First-principles data

At the HSE06 level, substitutional Ta on the Hf site neighboring substitutional Ca on the Hf site in monoclinic HfO2 (P21/c) (in its lowest form at each charge) (remark: the pair may not be bound; the supercell may bias an open shell's anisotropy; not checked against measurements) shows a lowest of the three principal elastic dipole components, charge -3, Fermi level pinned to the VBM (positive = lattice dilation) of 6.7 eV, a middle eigenvalue of the elastic dipole tensor, charge state -3, EF at the valence band maximum (positive for lattice expansion) of 10.5 eV and a highest elastic dipole principal value for the defect with charge -3, Fermi level at the top of the valence band (expansion positive) of 22.3 eV. According to r2SCAN, substitutional Be on the Ga site neighboring substitutional Be on the Ga site in wurtzite GaN (in its lowest form at each charge) (remark: the pair may not be bound; not checked against measurements) has a lowest of the three principal elastic dipole components, charge -2, Fermi level pinned to the VBM (positive = lattice dilation) of -18.5 eV, a middle eigenvalue of the elastic dipole tensor, charge state -2, EF at the valence band maximum (positive for lattice expansion) of -18.1 eV and a highest elastic dipole principal value for the defect with charge -2, Fermi level at the top of the valence band (expansion positive) of -12.1 eV.